Ni5Si3 (Amm2)
functional: DFT-r2SCAN
shear modulus: 68 GPa
Young's modulus: 181 GPa
experiment: Ni5Si3 (phase not stated): Young's modulus 176.58 GPa

Ca4LaO5 (I4/m)
functional: DFT-r2SCAN
shear modulus: 73 GPa
Young's modulus: 182 GPa

ordered Ta0.75Nb0.25C (Cmmm)
functional: DFT-r2SCAN
shear modulus: 228 GPa
Young's modulus: 558 GPa

Ta3ScO6 (P6_322)
functional: DFT-r2SCAN
shear modulus: 126 GPa
Young's modulus: 307 GPa